amorphous Al0.7Ti0.3O1.65 on AlGaAs2; r²SCAN with hybrid band edges (remark: a learned potential made the glass; this method failed its lab check); ΔEc (insulator relative to the semiconductor): 0.657 eV; ΔEv (barrier for holes): 3.669 eV
PtCoO2 (0001) on a Co3O4 (111) substrate; r²SCAN+rVV10 with HSE06 band edges (remark: this method failed a lab check: a barrier's change between two metals on one substrate); barrier height ΦBn: 1.14 eV; barrier height ΦBp: 2.06 eV
NiSi/SiGe (110); r²SCAN with HSE06 band edges; barrier height ΦBn: 0.63 eV; barrier height ΦBp: 0.40 eV
Pd2B (010) on an OsSi (100) substrate; r²SCAN+rVV10 with HSE06 band edges (remark: this method failed a lab check: a barrier's change between two metals on one substrate); barrier height ΦBn: 0.73 eV; barrier height ΦBp: 0.06 eV
Mo3S4 on 4H-SiC(000-1); r²SCAN with HSE06 band edges (remark: this method failed its lab check); barrier height ΦBn: 1.59 eV; barrier height ΦBp: 1.55 eV
LaCu2/AlGaN2 (000-1); r²SCAN with HSE06 band edges (remark: this method failed its lab check); barrier height ΦBn: 2.27 eV; barrier height ΦBp: 1.91 eV
P63/mmc Lu(10-10) on Pnma SrSnO3(010); r²SCAN+rVV10 with HSE06 band edges (remark: this method failed a lab check: a barrier's change between two metals on one substrate); barrier height ΦBn: -0.57 eV; barrier height ΦBp: 4.14 eV
TiSb2 on GaAs(110); r²SCAN with HSE06 band edges (remark: this method failed its lab check); barrier height ΦBn: 0.56 eV; barrier height ΦBp: 0.67 eV
ScZn/Si (110); r²SCAN with HSE06 band edges (remark: this method failed its lab check); barrier height ΦBn: 0.17 eV; barrier height ΦBp: 0.95 eV
PtSi on Si(110), with segregated Pd; r²SCAN with HSE06 band edges (remark: this method failed its lab check); barrier height ΦBn: 0.74 eV; barrier height ΦBp: 0.38 eV
Zr2Si/AlN (10-10); r²SCAN with HSE06 band edges (remark: this method failed its lab check); barrier height ΦBn: 2.40 eV; barrier height ΦBp: 3.20 eV
Tl on GaAs(110); r²SCAN with HSE06 band edges (remark: this method failed a lab check: a barrier's change between two contacts on one III–V crystal; this method failed a lab check: a barrier's change between two nitrides or other such compounds on Si or Ge); barrier height ΦBn: 0.86 eV; barrier height ΦBp: 0.37 eV
monolayer PdS2 on W(111); r²SCAN+rVV10 with HSE06 band edges (remark: the sheet didn't stay whole; this method failed a lab check: a barrier's change between two contacts, against spectra); barrier height ΦBn: 1.188 eV; barrier height ΦBp: 1.049 eV
Fm-3m PtIn2(111) on C2/m Gd3BiO3(100); r²SCAN+rVV10 with HSE06 band edges (remark: this method failed a lab check: a barrier's change between two metals on one substrate; 4f levels left out); barrier height ΦBn: 0.91 eV; barrier height ΦBp: -0.29 eV
HfSiS (001) on a PbSb2O6 (10-12) substrate; r²SCAN+rVV10 with HSE06 band edges (remark: this method failed a lab check: a barrier's change between two metals on one substrate); barrier height ΦBn: 0.52 eV; barrier height ΦBp: 2.69 eV
P6/mmm MgB2(10-11) on F-43m LiZnN(110); r²SCAN+rVV10 with HSE06 band edges (remark: this method failed a lab check: a barrier's change between two metals on one substrate); barrier height ΦBn: 0.12 eV; barrier height ΦBp: 1.78 eV